[r2SCAN] cubic PdRhTiMg (space group F-43m): unscreened plasma energy of the conduction electrons = 4.67 eV, lowest plasmon excitation energy = 11.50 eV, α_s (opaque sample) = 44 %, T_vis of a 10 nm film = 27 %, mean imaginary part of the interband dielectric function from 800 to 2500 nm = 32
[r2SCAN] rhombohedral ZnAu2IrSc4 (space group R-3m): unscreened plasma energy of the conduction electrons = 4.53 eV, lowest of the three principal unscreened plasma energies = 4.14 eV, lowest plasmon excitation energy = 12.62 eV, quasi-static Q_LSPR (−ε_1/ε_2) at 633 nm = 0.22, α_s (opaque sample) = 42 %, T_vis of a 10 nm film = 41 %
[r2SCAN] hexagonal GaAg (space group P-6m2): unscreened plasma energy of the conduction electrons = 7.92 eV, lowest of the three principal unscreened plasma energies = 7.82 eV, lowest plasmon excitation energy = 12.20 eV, quasi-static Q_LSPR (−ε_1/ε_2) at 633 nm = 1.4, α_s (opaque sample) = 20 %, T_vis of a 10 nm film = 18 %
[r2SCAN] Sc3Al (space group Immm): unscreened plasma energy of the conduction electrons = 3.21 eV, lowest of the three principal unscreened plasma energies = 3.01 eV, lowest plasmon excitation energy = 13.54 eV, α_s (opaque sample) = 45 %, T_vis of a 10 nm film = 23 %, spectral width of the indefinite-permittivity range = 0.00 eV
[r2SCAN] tetragonal Pt4Mg5Ge (space group P4/mmm): unscreened plasma energy of the conduction electrons = 6.87 eV, lowest of the three principal unscreened plasma energies = 6.27 eV, lowest plasmon excitation energy = 15.19 eV, quasi-static Q_LSPR (−ε_1/ε_2) at 633 nm = 1.3, α_s (opaque sample) = 21 %, T_vis of a 10 nm film = 27 %
[r2SCAN+rVV10] rhombohedral MgY3Ca3Se8 (space group R-3m): unscreened plasma energy of the conduction electrons = 2.52 eV, lowest of the three principal unscreened plasma energies = 2.43 eV, lowest plasmon excitation energy = 1.02 eV, threshold photon energy ħω_ib for interband absorption = 3.17 eV, width of the transparency window above the plasmon = 2.15 eV, α_s (opaque sample) = 78 %
[r2SCAN] orthorhombic RhScB4 (space group Cmmm): unscreened plasma energy of the conduction electrons = 3.87 eV, lowest of the three principal unscreened plasma energies = 3.37 eV, lowest plasmon excitation energy = 22.27 eV, α_s (opaque sample) = 51 %, T_vis of a 10 nm film = 24 %, spectral width of the indefinite-permittivity range = 0.00 eV
[r2SCAN+rVV10] monoclinic BiPd6Ba2Sb (space group C2/m): unscreened plasma energy of the conduction electrons = 2.81 eV, lowest of the three principal unscreened plasma energies = 2.64 eV, lowest plasmon excitation energy = 21.29 eV, quasi-static Q_LSPR (−ε_1/ε_2) at 633 nm = 0.03, α_s (opaque sample) = 49 %, T_vis of a 10 nm film = 31 %
[r2SCAN] Ag6AuSb (space group P-1): unscreened plasma energy of the conduction electrons = 4.79 eV, lowest of the three principal unscreened plasma energies = 4.53 eV, quasi-static Q_LSPR (−ε_1/ε_2) at 633 nm = 0.79, α_s (opaque sample) = 32 %, T_vis of a 10 nm film = 24 %, spectral width of the indefinite-permittivity range = 0.00 eV
[r2SCAN] tetragonal Au2Zr2Mg (space group P4/mbm): unscreened plasma energy of the conduction electrons = 3.29 eV, lowest of the three principal unscreened plasma energies = 2.54 eV, lowest plasmon excitation energy = 13.38 eV, quasi-static Q_LSPR (−ε_1/ε_2) at 633 nm = 0.17, α_s (opaque sample) = 41 %, T_vis of a 10 nm film = 26 %
[r2SCAN] Sc4Ga5Al (space group P4/m): unscreened plasma energy of the conduction electrons = 3.67 eV, lowest plasmon excitation energy = 14.54 eV, α_s (opaque sample) = 44 %, T_vis of a 10 nm film = 22 %, spectral width of the indefinite-permittivity range = 0.00 eV, mean imaginary part of the interband dielectric function from 800 to 2500 nm = 33
[r2SCAN] hexagonal Ir6MoV (space group P-6m2): unscreened plasma energy of the conduction electrons = 5.04 eV, lowest of the three principal unscreened plasma energies = 4.87 eV, α_s (opaque sample) = 36 %, T_vis of a 10 nm film = 8 %, spectral width of the indefinite-permittivity range = 0.00 eV, mean imaginary part of the interband dielectric function from 800 to 2500 nm = 44
[r2SCAN] monoclinic AgPdHf (space group C2/m): unscreened plasma energy of the conduction electrons = 4.24 eV, lowest of the three principal unscreened plasma energies = 3.92 eV, lowest plasmon excitation energy = 11.33 eV, α_s (opaque sample) = 54 %, T_vis of a 10 nm film = 27 %, spectral width of the indefinite-permittivity range = 0.00 eV
[r2SCAN] LuMgAu2 (space group Fm-3m): unscreened plasma energy of the conduction electrons = 7.29 eV, lowest plasmon excitation energy = 12.11 eV, quasi-static Q_LSPR (−ε_1/ε_2) at 633 nm = 2.8, α_s (opaque sample) = 20 %, T_vis of a 10 nm film = 54 %, mean imaginary part of the interband dielectric function from 800 to 2500 nm = 26
[r2SCAN] TiPd6In5 (space group Cmmm): unscreened plasma energy of the conduction electrons = 3.95 eV, lowest of the three principal unscreened plasma energies = 3.04 eV, lowest plasmon excitation energy = 12.16 eV, quasi-static Q_LSPR (−ε_1/ε_2) at 633 nm = 0.48, α_s (opaque sample) = 37 %, T_vis of a 10 nm film = 27 %
[r2SCAN] tetragonal Cu4MgCa2 (space group I4/mcm): unscreened plasma energy of the conduction electrons = 4.55 eV, lowest of the three principal unscreened plasma energies = 3.52 eV, lowest plasmon excitation energy = 10.38 eV, quasi-static Q_LSPR (−ε_1/ε_2) at 633 nm = 0.88, α_s (opaque sample) = 29 %, T_vis of a 10 nm film = 41 %
[r2SCAN] tetragonal AlZn2Rh5 (space group I4/mmm): unscreened plasma energy of the conduction electrons = 4.43 eV, lowest of the three principal unscreened plasma energies = 3.81 eV, quasi-static Q_LSPR (−ε_1/ε_2) at 633 nm = 0.49, α_s (opaque sample) = 32 %, T_vis of a 10 nm film = 16 %, spectral width of the indefinite-permittivity range = 0.00 eV
[r2SCAN] Y4CuAg2Zn (space group R-3m): unscreened plasma energy of the conduction electrons = 4.40 eV, lowest plasmon excitation energy = 11.82 eV, quasi-static Q_LSPR (−ε_1/ε_2) at 633 nm = 0.28, α_s (opaque sample) = 42 %, T_vis of a 10 nm film = 45 %, spectral width of the indefinite-permittivity range = 0.00 eV
[r2SCAN] TiTaMnFe (space group P4mm): unscreened plasma energy of the conduction electrons = 3.52 eV, lowest of the three principal unscreened plasma energies = 3.05 eV, lowest plasmon excitation energy = 16.79 eV, α_s (opaque sample) = 44 %, T_vis of a 10 nm film = 12 %, spectral width of the indefinite-permittivity range = 0.00 eV
[r2SCAN] tetragonal Ga4ZnPt3Ba2 (space group P-4m2): unscreened plasma energy of the conduction electrons = 4.28 eV, lowest of the three principal unscreened plasma energies = 2.91 eV, lowest plasmon excitation energy = 11.74 eV, quasi-static Q_LSPR (−ε_1/ε_2) at 633 nm = 0.37, α_s (opaque sample) = 36 %, T_vis of a 10 nm film = 28 %
[r2SCAN] Ni5Ga2Sn (space group I4/mmm): unscreened plasma energy of the conduction electrons = 4.47 eV, lowest of the three principal unscreened plasma energies = 4.24 eV, lowest plasmon excitation energy = 16.88 eV, quasi-static Q_LSPR (−ε_1/ε_2) at 633 nm = 0.50, α_s (opaque sample) = 38 %, T_vis of a 10 nm film = 34 %
[r2SCAN+rVV10] orthorhombic Ni2TaTe2 (space group Pnma): unscreened plasma energy of the conduction electrons = 2.83 eV, lowest of the three principal unscreened plasma energies = 0.55 eV, lowest plasmon excitation energy = 18.70 eV, α_s (opaque sample) = 53 %, T_vis of a 10 nm film = 28 %, spectral width of the indefinite-permittivity range = 0.07 eV
[r2SCAN] Mg3RhZn8 (space group R3m): unscreened plasma energy of the conduction electrons = 3.96 eV, lowest of the three principal unscreened plasma energies = 3.90 eV, lowest plasmon excitation energy = 13.01 eV, quasi-static Q_LSPR (−ε_1/ε_2) at 633 nm = 0.22, α_s (opaque sample) = 34 %, T_vis of a 10 nm film = 12 %
[r2SCAN] tetragonal Mn2NbHf (space group P4/mmm): unscreened plasma energy of the conduction electrons = 2.84 eV, lowest of the three principal unscreened plasma energies = 2.03 eV, lowest plasmon excitation energy = 16.34 eV, α_s (opaque sample) = 40 %, T_vis of a 10 nm film = 11 %, spectral width of the indefinite-permittivity range = 0.00 eV
[r2SCAN] TaNb3C2As2 (space group P3m1): unscreened plasma energy of the conduction electrons = 5.11 eV, lowest of the three principal unscreened plasma energies = 4.92 eV, lowest plasmon excitation energy = 21.40 eV, quasi-static Q_LSPR (−ε_1/ε_2) at 633 nm = 0.05, α_s (opaque sample) = 43 %, T_vis of a 10 nm film = 24 %
[r2SCAN+rVV10] tetragonal La5GeSe4 (space group I4/m): unscreened plasma energy of the conduction electrons = 4.18 eV, lowest of the three principal unscreened plasma energies = 4.03 eV, lowest plasmon excitation energy = 1.38 eV, width of the transparency window above the plasmon = 0.00 eV, α_s (opaque sample) = 58 %, T_vis of a 10 nm film = 58 %
[r2SCAN] Zr10Al3Sb3 (space group P-62m): unscreened plasma energy of the conduction electrons = 2.46 eV, lowest of the three principal unscreened plasma energies = 2.15 eV, lowest plasmon excitation energy = 16.68 eV, α_s (opaque sample) = 46 %, T_vis of a 10 nm film = 22 %, spectral width of the indefinite-permittivity range = 0.00 eV
[r2SCAN] tetragonal CuMg3Y (space group I4mm): unscreened plasma energy of the conduction electrons = 5.40 eV, lowest of the three principal unscreened plasma energies = 4.06 eV, lowest plasmon excitation energy = 11.35 eV, quasi-static Q_LSPR (−ε_1/ε_2) at 633 nm = 0.40, α_s (opaque sample) = 31 %, T_vis of a 10 nm film = 28 %
[r2SCAN] orthorhombic InSrGe (space group Pnma): unscreened plasma energy of the conduction electrons = 3.11 eV, lowest of the three principal unscreened plasma energies = 1.91 eV, lowest plasmon excitation energy = 12.02 eV, α_s (opaque sample) = 48 %, T_vis of a 10 nm film = 21 %, spectral width of the indefinite-permittivity range = 0.00 eV
[r2SCAN] monoclinic Zn2Sr2Ge (space group C2/m): unscreened plasma energy of the conduction electrons = 2.24 eV, lowest of the three principal unscreened plasma energies = 1.76 eV, lowest plasmon excitation energy = 11.06 eV, α_s (opaque sample) = 51 %, T_vis of a 10 nm film = 34 %, spectral width of the indefinite-permittivity range = 0.00 eV
[r2SCAN] rhombohedral AlZn2Ag4Ca (space group R-3m): unscreened plasma energy of the conduction electrons = 6.89 eV, lowest of the three principal unscreened plasma energies = 6.01 eV, lowest plasmon excitation energy = 8.36 eV, quasi-static Q_LSPR (−ε_1/ε_2) at 633 nm = 0.91, α_s (opaque sample) = 22 %, T_vis of a 10 nm film = 29 %
[r2SCAN] orthorhombic Au6La5Ca (space group Immm): unscreened plasma energy of the conduction electrons = 4.09 eV, lowest of the three principal unscreened plasma energies = 3.88 eV, lowest plasmon excitation energy = 10.60 eV, quasi-static Q_LSPR (−ε_1/ε_2) at 633 nm = 0.48, α_s (opaque sample) = 37 %, T_vis of a 10 nm film = 40 %